Calculated properties

Formula	Method	Remark	Real part of the refractive index at 1550 nm
a-GeTeSe (atomic ratio Ge:Te:Se = 13:22:65)	r²SCAN with HSE06's shift	a learned potential made the glass	2.911